compound; symmetry; theory; cell volume per atom [Å^3/atom]
Cu3Ni2Hf; Cmmm; DFT (r2SCAN); 12.9